DFT results

formula, system, theory, remark, length of the shortest aluminum–ruthenium bond [Å], max. Al-Ru bond distance [Å], bond distance R(Al–Al) [Å], substrate–adsorbate bond distance d(Al–N) [Å]
bare RuAl(110), "surface Al atom (bonded to 6 Ru and Al, and to N of the adsorbate; level with the adsorbate-free surface's top heavy atom) beside reacted NF3 (split into N (on Al and Ru) and 3 × F (on Al and Ru)), coverage 1.00 per nm²", r2SCAN+rVV10, other products may be lower, 2.54, 2.71, 2.84, 2.04